Simulation summary

Task: estimate the DFT (r2SCAN) result for the (1 1 0) face of Cu<sub>8</sub>As [I4/mmm, No. 139] (10.8 Å thick film).
Answer: mean distance to the closest neighbouring atom 2.498 Å, film thickness t from the outermost nuclear positions 8.951 Å and shortest interatomic contact 2.478 Å

Task: estimate the r2SCANh result for SrSiO<sub>3</sub> (strontium metasilicate) [R-3m, No. 166].
Answer: calculated electronic band gap 6.38 eV

Task: estimate the hybrid DFT (HSE06) result for a neutral oxygen interstitial (O<sub>i</sub>) in AuPd<sub>3</sub>La<sub>2</sub>As<sub>4</sub> [P-4m2, No. 115] (30-atom host supercell).
Answer: average DOS within approximately ±0.4 eV of the Fermi level 0.259 states/eV per atom

Q: What does DFT (r2SCAN) give for a neutral Cu-on-Pt antisite in RhPt2Cu5 [I4/mmm] (32-atom cell)?
A: The average DOS within approximately ±0.4 eV of the Fermi level is 0.760 states/eV per atom.

Task: estimate the rVV10 result for the (100) surface of AuAl [Pnma] (6.2 Å film).
Answer: WF 4.43 eV

Q: What does HSEsol give for a slab model of the (110) surface of TcSrO<sub>3</sub> (approximately 10 Å thick, indexed in the ordered unit cell, with S on the outermost O sites)?
A: The conduction band minimum below the vacuum level is 3.73 eV.

Q: What does AM05 give for AgCuLi<sub>3</sub>O<sub>4</sub> [Cm, No. 8]?
A: The average DOS within approximately ±0.4 eV of the Fermi level is 0.429 states/eV per atom and the highest spin moment of any atom is 0.001 Bohr magnetons.

Task: estimate the HISS result for Re<sub>2</sub>SSe<sub>3</sub> [P-1, No. 2].
Answer: calculated electronic band gap 1.91 eV

Task: estimate the PET-OMat-S (machine-learned potential) result for NiZrSi [I4/mmm, No. 139].
Answer: cell volume per atom 15.2 Å3/atom

Task: estimate the DFT (r2SCAN) result for neutral cobalt on the nickel site (CoNi) in NiCo<sub>2</sub>Ti [P4/mmm, No. 123] (32-atom host supercell) (remark: doubtful).
Answer: average DOS within approximately ±0.4 eV of the Fermi level 0.577 states/eV per atom, spin polarization around the Fermi energy -84.07 %, M<sub>tot</sub> per cell 15.3 Bohr magnetons and highest spin moment of any atom 1.375 Bohr magnetons

Task: estimate the vdW-DF result for the (0 0 1) face of CuZrLa [Cmcm, No. 63] (9.9 Å thick film) (remark: doubtful: it includes the strain energy of another functional's geometry).
Answer: surface energy σ 1.22 J/m²

Task: estimate the DFT (r2SCAN) result for nickel replacing copper (NiCu) in CrCuSr<sub>2</sub>O<sub>3</sub>S [P4/nmm, No. 129] (12.5% Ni-doped).
Answer: M<sub>tot</sub> per cell 25 Bohr magnetons and highest spin moment of any atom 2.440 Bohr magnetons